Computed values

At the r2SCAN level, a (101)-oriented surface of strontium iron arsenide [#139] (top layer half a layer of Sr, then Fe) shows a work function of 2.87 eV.

At the HSE06 level, a (101)-oriented surface of Sn2TlBr5 [#140] (top layer half a layer of Br, then Br and Sn, from the bulk band edges) shows an ionization potential of 6.74 eV.

At the r2SCAN with HSE06 band edges level, a Co atom occupying a Mg lattice site (CoMg) in calcium magnesium silicide [#62] (Δμ at the growth limit of lowest defect ΔHf) shows a formation energy with Fermi level in mid gap of 1.24 eV.

At the HSE06 level, migration of the Cr interstitial in β-gallium sesquioxide (triply positive, unpaired electrons: 3) (remark: In r2SCAN a form with the displaced host atom further from the guest, or the host further rearranged, lies up to 0.3 eV below the lowest compact form; By the program's test, r2SCAN's top is a crossing of two electronic states, and not a smooth saddle; this method missed its lab check) shows a migration barrier (along [0 0 1]) of 1.37 eV.